Q: What does r2SCAN+rVV10 give for single Pb atom on free-standing ML 1H-WS2 with a pair of nearest-neighbour vacant S columns (adsorbed state, relaxed) (remark: this method missed its lab check)?
A: The perpendicular distance from the mid-plane of the sheet is 2.50 Å.

Q: What does PBEsol on r2SCAN geometries give for Cu_i in amorphous Ge2As3Se5 (mean of per-cell minimum-energy sites) (remark: not checked against measurements; a learned potential made the glass; the guest binds to a flaw of the glass in some cells; charge or spin leaves the guest in some cells; inside a band)?
A: The E(2+/+) - E_VBM is -0.33 eV.

Q: What does HSE06 on r2SCAN geometries give for Ge-doped GaN (P63mc, 6.25% of Ga sites substituted, 2.7×10²¹ cm⁻³) (periodically repeated neutral dopants, lattice constants fixed at the undoped r2SCAN values, no SOC) (remark: not checked against measurements)?
A: The EF relative to the CB edge (undoped host, rigid bands, equal number of added electrons) is 1.897 eV and the DOS at the Fermi level in the rigid-band approximation (undoped host, same electron density) is 3.6e+21 per eV per cm³.

Q: What does RPBE//rev-vdW-DF2 give for CH3O* → HCHO* + H* on the Ni/Si-terminated NiSi(010) surface (lattice parameters b < a < c) (remark: not checked against measurements)?
A: The energy of reaction with all species adsorbed separately is -0.12 eV.

Task: estimate the DFT (PBEsol) result for a perovskite (SrTiO3)_4 cell with 1 Sr missing and W occupying 1 of the Ti positions (most stable configuration found, fully relaxed cell, P1 symmetry) (remark: not checked against measurements).
Answer: lowest optical phonon frequency ω(Γ) for the 19-atom cell with no LO-TO correction 59 cm-1 and highest Γ-point optical phonon frequency (19-atom cell, without LO-TO splitting) 902 cm-1

Task: estimate the r2SCAN meta-GGA result for the +2 charge state of the peroxide created when holes self-trap in amorphous 4:1:1 In-Ga-Zn oxide (on atoms within a few Å of an O site at the top of the valence band, originally bonded to Zn at 2.01 Å, Zn at 2.02 Å, In at 2.13 Å, In at 2.27 Å) (remark: a learned potential made the glass; not checked against measurements, and a related check on crystals missed; a single hole may be bound too weakly; one site in one model).
Answer: E_CBM - E(2+/+) 0.78 eV and E(2+/+) - E_VBM 0.28 eV

Task: estimate the LAK on r2SCAN geometries result for SiGe:P (F-43m, N_P = 3.7×10²⁰ cm⁻³, 1.56% of Ge sites) (ordered alloy, periodic dopants in charge state q = 0, undoped lattice parameters from r2SCAN, w/o SOC) (remark: not checked against measurements).
Answer: band velocity at the Fermi surface normalized to the undoped band's (corrected for the dopant array's band folding) 0.96, spectral weight of the band crossing EF after unfolding 88 %, site-projected band weight on P (Fermi surface) 4.7 % and host band weight on the substitution site before doping (at the Fermi surface) 0.8 %

Q: What does r2SCAN-D4//ωB97X-D3(BJ) give for the gas-phase ion-pair formation e⁻ + IrF3 → IrF2⁺ + F⁻ + e⁻ (remark: not checked against measurements)?
A: The thermochemical threshold Eth(0 K) is 10.46 eV.

Task: estimate the HSE06 hybrid DFT result for substitutional technetium on the gallium site in wurtzite GaN (#186) (most stable geometry for each charge state) (remark: not checked against measurements).
Answer: V_rel (q = +1, EF = VBM) 3.4 Å3, charge-state +1 relaxation volume, Fermi level pinned to the conduction band edge 9.5 Å3, dE_f/dε_∥ ((001) biaxial strain, tension positive, charge state +1, EF = E_VBM) -116 meV/%, strain derivative of the defect formation energy for uniaxial stress along [100] (tensile strain positive), charge state +1, EF at the VBM, minimum over defect orientations -48 meV/% and upper limit over orientations of the formation energy vs. tensile strain slope, uniaxial stress along [100], charge +1, Fermi energy at the valence band edge -35 meV/%

Task: estimate the rev-vdW-DF2 result for atomic I adsorbed on Al/Ni-terminated NiAl(110) precovered with 4.3 I per nm² (periodic surface cell of 0.94 square nanometres).
Answer: shortest I–Ni bond length between adsorbate and surface 2.68 Å and shortest I–Al bond length between adsorbate and surface 2.82 Å

Q: What does r2SCAN meta-GGA give for hexagonal WC (tungsten carbide) (P-6m2) (structure type WC, shear plane (0001), shear direction [1-100], other σij = 0)?
A: The shear modulus G at small strain is 318 GPa.

Task: estimate the RPBE on r2SCAN geometries result for the Si knock-on in cubic Si (Fd-3m) (single 15.7 eV recoil event, 4 Si nearest neighbours, 144-atom supercell at 0 K, initial velocity ~3° from [100] and 52° from the vector to one of those neighbours, aimed to miss the Si atom 1.4 Å ahead by 1.9 Å) (remark: not checked against measurements).
Answer: trajectory's peak potential energy above that of the defect-free crystal 12.75 eV

Task: estimate the HSE06 hybrid DFT result for a tantalum substitutional on aluminum (Ta_Al) in monoclinic ordered Ga0.125Al0.875N (Cm) (ordered alloy, Wyckoff position 4b, coordinated by 4 N at an average distance of 1.89 Å) (remark: spin-orbit coupling matters here, and is left out; less sure for a partly filled d or f shell; a charge may not be stable; the host's gap may be too narrow).
Answer: E(0/-) - E_VBM 5.19 eV and E_CBM - E(0/-) 0.04 eV

Q: What does optB88-vdW//rev-vdW-DF2 give for the reaction Mo(CH3C(CH2)(CH3)N)((CH3)3CN)* → Mo((CH3)3CN)* + CH3C(CH2)(CH3)N* on Si-terminated hexagonal MoSi2(10-11) (remark: this method puts whole depositions too far uphill)?
A: The energy of reaction with all species adsorbed separately is 0.15 eV.

Q: What does r2SCAN+rVV10 give for a freestanding (112)-oriented tetragonal HfO2 (P42/nmc) thin film with a thickness of 4 cation layers (indexed with a = 3.6 Å, b = 3.6 Å, c = 5.2 Å, no adsorbates) (remark: not checked against measurements; the film left that phase as it relaxed, and what it became depends on the search)?
A: The excess stress per surface in the direction of the 5.04 Å cell edge (positive values tensile) is -6.96 N/m, the excess stress per surface transverse to the 5.04 Å cell edge (positive values tensile) is 8.79 N/m and the magnitude of the excess shear force per unit length per face along the 5.04 Å cell edge is 0.02 N/m.

Task: estimate the r2SCAN+rVV10 result for boron-doped wurtzite Al0.67Sc0.33N (16.7% of cation sites) ((0001)-oriented film at -1% biaxial strain, single Al24Sc16B8N48 special quasirandom structure).
Answer: average QTAIM atomic charge of Al 2.49 e, average QTAIM atomic charge of Sc 1.88 e, average QTAIM atomic charge of B 2.24 e and average QTAIM atomic charge of N -2.25 e

Task: estimate the detailed balance with unit sticking on r2SCAN+rVV10//rev-vdW-DF2 result for fluorine adatom on the silicon-terminated CoSi2(111) surface (remark: the same calculation in rev-vdW-DF2 missed its lab check on binding energies).
Answer: log10 of the desorption rate constant in s⁻¹ at 200 °C -37.0, log10 of the desorption rate constant in s⁻¹ at 300 °C -28.0 and log10 of the desorption rate constant in s⁻¹ at 400 °C -21.7

Q: What does r2SCAN + SOC + Boltzmann transport with a constant mean free path give for Nb5Sb4 (I4/m) (r2SCAN structure) (remark: not checked against measurements)?
A: The orbital contribution to the transverse MR ratio (3-axis avg., B·λ = 100 T·nm) is 3.2 %, the orbital contribution to the transverse MR ratio (3-axis avg., B·λ = 1000 T·nm) is 91 %, the ordinary (orbital) longitudinal magnetoresistance averaged over three axes at a field–mean-free-path product of 100 T nm is 2.6 % and the ordinary (orbital) longitudinal magnetoresistance averaged over three axes at a field–mean-free-path product of 1000 T nm is 58 %.

Q: What does DFT (PBEsol) give for Ti at the Al/TiN coincidence interface (Al(111) ∥ TiN(111), Ti-terminated) (one impurity atom per 0.90 nm², near-coincidence match of 13:12 surface cells, in-plane rotation 16.1°, misfit accommodated by straining TiN -1.7% and -1.7%) (remark: the same calculation in r2SCAN missed its lab check; an idealized interface, with no sites tried inside the TiN; may depend on the cell's size; the fracture surfaces are metastable; the conductor would break within itself first)?
A: The Δ(2γ_int) per solute atom in the Rice-Wang model, solute on the Al fracture surface (negative = embrittling) is 0.23 eV.

Task: estimate the PBE0-D3(BJ)//ωB97X-D3(BJ) result for the reaction TaCl5(PH3)(g) → TaCl4(PH3)(g) + Cl(g) (remark: not checked against measurements).
Answer: bond dissociation energy (BDE) at 0 K 3.65 eV

Task: estimate the transition-state theory on optB88-vdW//r2SCAN+rVV10 result for the reaction O-H* + Ru(PhEt)(Et-chd) → O-Ru(PhEt)(Et-chd·H)* (Ru(PhEt)(Et-chd) = (1-ethyl-1,4-cyclohexadiene)(ethylbenzene)ruthenium) on amorphous SiO2 with 4.1 OH per nm² (1.45 nm² cell, gas at 10 Pa) (remark: r2SCAN+rVV10 missed its lab check on sticking probabilities; a higher saddle may lie on the way; a lower path may exist; an approximate top, which may be no true saddle; one patch of a glass that a learned potential made; the slab has a lower form).
Answer: log10 of the reverse rate constant in s⁻¹ at 250 °C 8.2

Q: What does r2SCAN-D4//ωB97X-D3(BJ) give for the gas-phase dissociation MoCl4(PMe3) → MoCl3(PMe3) + Cl (remark: not checked against measurements; a ground state's spin is unsure)?
A: The bond dissociation energy (BDE) at 0 K is 3.53 eV.

Task: estimate the HSE06 on r2SCAN+rVV10 geometries result for single-layer NbOBr2 with the NbOI2-type structure (at +4% strain along the metal-oxygen chain axis with the other axis held, uniform polarization reversal at fixed lattice) (remark: not checked against measurements; not at this method's own saddle).
Answer: switching barrier 241.99 meV per 8-atom cell

Task: estimate the r2SCAN-D4//ωB97X-D3(BJ) result for gaseous ZrClBr2 (name: dibromochlorozirconium) (remark: not checked against measurements).
Answer: adiabatic ionization potential 7.65 eV and vertical EA 1.22 eV

Task: estimate the RPBE//rev-vdW-DF2 result for adsorbed Al(N(CH3)2)F on Al3Ti(110) with Al termination (remark: the same calculation in rev-vdW-DF2 missed its lab check).
Answer: formation energy (reference states: Al(s), CH4(g), NH3(g), HF(g), H2(g)) -0.21 eV

Task: estimate the ωB97X-D3(BJ) result for the product complex of the gas-phase ligand exchange SiHCl3 + Al(N(CH3)2)3 → SiHCl2N(CH3)2 + Al(N(CH3)2)2Cl (spin singlet).
Answer: separation of the aluminum and chlorine atoms between which the reaction forms a bond 2.12 Å and Al-Cl MBO (bond formed on reaction) 1.16

Task: estimate the DFT (PBEsol) result for cubic Pt (Fm-3m) (tensile loading in the [110] direction, uniaxial stress state) (remark: sensitive to the electronic smearing).
Answer: true stress in tension at 1% strain 1.49 GPa, true stress in tension at 2.5% strain 2.68 GPa, true stress in tension at 3.1% strain 2.86 GPa, true stress in tension at 3.8% strain 2.89 GPa, true stress in tension at 4.4% strain 2.82 GPa and true stress in tension at 5% strain 2.69 GPa

Q: What does ωB97M(2)//PBE0-D3(BJ) give for the gas-phase reaction Si5H12 + H2O → Si(SiH3)3(OH) + SiH4 (remark: not checked against measurements)?
A: The ΔH_298K for the reaction is -47.9 kJ/mol.

Task: estimate the HISS result for H interstitial near the o-Hf0.5Zr0.5O2(100)/a-SiO2 interface (depth of 2.7 Å in amorphous SiO2 from interface 2, 1 O neighbor(s) in charge state +1, 1 Si and 1 Zr neighbor(s) in charge state -1) (remark: one site in one model; its depth differs with its charge; the same calculation in HSE06 missed its lab check).
Answer: CTL (+1/-1) relative to the o-Hf0.5Zr0.5O2 VBM 5.21 eV

Task: estimate the PBEsol + Boltzmann transport result for Al-terminated θ-CuAl2(001) with a flat, clean surface (1×1 lateral periodicity) (remark: the same calculation in r2SCAN missed its lab check on pure metals).
Answer: diffuse scattering fraction 1 - p (0 for specular scattering) 0.176, excess resistivity × film thickness per surface, thick-film limit 3.34 μΩ cm nm, diffuse scattering fraction 1 - p before relaxation (0 for specular scattering) 0.178 and excess resistivity × film thickness per surface, thick-film limit, assuming completely diffuse surface scattering 18.98 μΩ cm nm

Task: estimate the optB88-vdW//rev-vdW-DF2 result for the formation of W((CH3)3CN)* and (CH3)3CN* from W((CH3)3CN)2* on the W(110) slab (remark: the same calculation in rev-vdW-DF2 missed its lab check; no saddle, and the path may rise further).
Answer: energy barrier of the proposed pathway from the adsorbed reactant 0.87 eV

Q: What does LAK on r2SCAN geometries give for an O atom (bonded to 2 In and 1 Ga; to 3 In and 1 Ga without the defect; 3.64 Å from the defect) at interstitial H (charge -1; as a hydroxyl; nearest metals Ga at 2.5 Å, In at 2.7 Å, Ga at 3.2 Å, In at 3.2 Å and Ga at 3.5 Å) in a-In–Ga–Zn–O with cation ratio In:Ga:Zn = 2:2:1 (remark: such values missed their lab check; a learned potential made the glass; it may ionize in a larger cell; metals trap two of the electrons, and in HSE06 such forms are almost never as stable as charge +1; includes a lasting rearrangement of the glass)?
A: The ¹⁷O quadrupole coupling C_Q (eQV_zz/h) is 4.39 MHz.